Ti5MnRh4 (P4/mmm), (110) surface, 4.2 Å film
functional: HSE
theoretical band gap Eg: 0.00 eV

Pt2ZnSi2 (C2/m), (110) surface, 4.1 Å film
functional: optB88-vdW
theoretical band gap Eg: 0.00 eV

Sr₂Ca₄La (No. 156), (112̄0) surface plane, 9.7 Å thick layer
functional: HISS
theoretical band gap Eg: 0.00 eV

MoPd₂ (No. 63), (100) surface plane, 16.4 Å thick layer
functional: r²SCAN
theoretical band gap Eg: 0.00 eV

BaAuO₂ (No. 12), (110) surface plane, 14.7 Å thick layer
functional: r2SCAN+D3(BJ)-ATM
theoretical band gap Eg: 0.00 eV

NiGaF₆ (No. 148), (101̄0) surface plane, 4.2 Å thick layer
functional: r²SCAN
remark: doubtful
theoretical band gap Eg: 1.19 eV

Y₄ZnGa₃ (No. 44), (100) surface plane, 7.9 Å thick layer
functional: HSE
theoretical band gap Eg: 0.00 eV

Pd₈InGa₂ (No. 71)
functional: PBEsol+DMFT
theoretical band gap Eg: 0.00 eV